DFT results

DFT (LDA) predicts that Pb2Cd3S4Se (R3m, no. 160) (remark: doubtful) has a CBM effective mass of 0.23 m₀. DFT-PBEsol gives Ga8NAs4Sb3 (R3m, no. 160) a volume of 23.4 Å³ per atom. DFT-PBEsol predicts that NiVO4 (P2/c) has a heat of formation of -1.68 eV per atom. HSE06+D3(BJ) predicts that C12H10CuN12 (P-1, no. 2) ((001)-plane biaxial strain: +0.75%) has a calculated band-gap energy of 3.79 eV.